According to BEEF-vdW, Pd2CaAs2P2 (space group #71) has an E_f of -0.38 eV per atom.